{"compound": "LiCuRuBr6", "space_group": "R3", "method": "HSE06 hybrid DFT", "magnetic moment per atom [μB/atom]": 0.22}
{"compound": "SnGe4Si", "space_group": "I-4m2", "method": "GGA-PBEsol", "ΔEf [eV/atom]": 0.05}
{"compound": "YSc2", "space_group": "P-3m1", "system": "Hf substituting for Y, 1 in 9", "method": "r2SCAN meta-GGA", "substitution energy [eV]": 0.16}
{"compound": "Ge1 Pd1 S3", "space_group": "Cmc21", "system": "2D sheet, thickness 1 layer", "method": "rev-vdW-DF2", "calculated direct gap Eg,dir [eV]": 1.044}
{"compound": "(0001)-oriented O1 Sn2 Ti6 surface", "space_group": "P-3m1", "system": "4.7 Å thick layer", "method": "GGA-PBEsol", "average DOS within approximately ±0.2 eV of the Fermi level [states/eV per atom]": 1.378}
{"compound": "IrGeSe", "space_group": "P21", "system": "(001) surface, 14.2 Å film", "method": "PET-OMAD-S (machine-learned potential)", "surface formation energy [J/m2]": 1.03}
{"compound": "(0 1 0)-oriented Hf2 N6 Sc1 Zr3 surface", "space_group": "C2/m", "system": "9.6 Å thick layer", "method": "r2SCAN meta-GGA", "electron work function [eV]": 2.85}
{"compound": "Ag1 Bi2 Cl1 S3", "space_group": "P21/m", "method": "HSE06@PBE", "calculated direct gap Eg,dir [eV]": 1.979}
{"compound": "Ge1 Ir1 Y1", "space_group": "Pnma", "method": "GGA-PBEsol", "average DOS within approximately ±0.4 eV of the Fermi level [states/eV per atom]": 0.429}
{"compound": "(0 0 1)-oriented Al2 Ir1 La1 surface", "space_group": "Cmcm", "system": "7.3 Å thick layer", "method": "r2SCAN meta-GGA", "surface formation energy [J/m2]": 1.41}
{"compound": "Al4 In2 P5 Sb1", "space_group": "P3m1", "system": "neutral interstitial Al (Al_i), 36-site supercell, all Δμ = 0 relative to the elemental phases", "method": "DFT-LDA", "remark": "doubtful: it includes the strain energy of another functional's geometry", "E_f [eV]": 2.61}
{"compound": "Ag2 Au1 Pd5", "space_group": "Pbam", "system": "neutral Au-on-Pd antisite (Au_Pd) (site 1 of 3), 32 atoms per supercell", "method": "GGA-PBEsol", "average DOS within approximately ±0.4 eV of the Fermi level [states/eV per atom]": 0.859}
{"compound": "Ge3 O1 Ti5", "space_group": "P63/mcm", "system": "Ti-site Mn (Mn_Ti) (8-fold site), 1/20 substitution", "method": "r2SCAN meta-GGA", "unit-cell parameter a [Å]": 7.472, "c-axis length [Å]": 5.179, "doped-site bond distance d_avg, averaged over the 8 nearest neighbours [Å]": 2.549, "atomic volume change ΔΩ/Ω0 [%]": -1.329}
{"compound": "S1 Zr1", "space_group": "P4/nmm", "system": "Zr-site Lu (Lu_Zr), 1/16 substitution", "method": "SCAN+rVV10", "average DOS within approximately ±0.4 eV of the Fermi level [states/eV per atom]": 0.566}
{"compound": "Nb1 Ta1 W7", "space_group": "Fmm2", "method": "r2SCAN meta-GGA", "average DOS within approximately ±0.4 eV of the Fermi level [states/eV per atom]": 0.379, "energy of mixing ΔE_mix (reference states: NbW8 and NbTa8, both in space group I4/mmm) [meV per atom]": -34.69}
{"compound": "(0 0 1)-oriented As4 Fe1 surface", "space_group": "C2/m", "system": "9.3 Å thick layer", "method": "DFT-LDA", "electron work function [eV]": 4.86}
{"compound": "D022 NbPd3", "space_group": "I4/mmm", "system": "Pd-site Au (Au_Pd) (site 1 of 2), 1/27 substitution", "method": "DFT-LDA", "average DOS within approximately ±0.4 eV of the Fermi level [states/eV per atom]": 0.519}
{"compound": "UPb2", "space_group": "Cmmm", "method": "PBEsol+SOC", "magnetic moment per atom [μB/atom]": 0.78}
{"compound": "S3 Se1 Si8", "space_group": "Cm", "method": "rev-vdW-DF2", "remark": "doubtful: it relaxed to a cell whose proportions differ from the given one's by over 8%", "atomic volume [Å3/atom]": 21.7}
{"compound": "Hf1 In6 Rh4 Sc5", "space_group": "Amm2", "method": "PBEsol+DMFT", "largest paramagnetic-state d-shell local moment at long times [μ_B]": 0.029, "largest equal-time local magnetic moment of any d shell [μ_B]": 1.178, "mass enhancement m*/m": 1.021}
{"compound": "(1 1 0)-oriented Cr1 Mo3 Nb4 surface", "space_group": "P4/mmm", "system": "4.5 Å thick layer", "method": "r2SCAN meta-GGA", "magnetic moment per atom [μB/atom]": 0.46}
{"compound": "(0 1 0)-oriented As1 Cd1 Ge1 P1 surface", "space_group": "Cc", "system": "4.1 Å thick layer", "method": "HSE06 hybrid DFT", "surface formation energy [J/m2]": 0.49}
{"compound": "As2 Ba1 Ca1", "space_group": "P-6m2", "method": "GGA-PBEsol", "isotropic shear modulus μ (Hill approximation) [GPa]": 24.29, "E_VRH [GPa]": 61.33, "elastic tensor component C11 [GPa]": 73.65, "elastic tensor component C12 [GPa]": 34.21, "elastic tensor component C13 [GPa]": 24.52, "elastic tensor component C33 [GPa]": 74.06}
{"compound": "(11-20)-oriented Pt1 Sr1 Zn1 surface", "space_group": "P-6m2", "system": "6.5 Å thick layer", "method": "GGA-PBEsol", "average DOS within approximately ±0.2 eV of the Fermi level [states/eV per atom]": 0.396}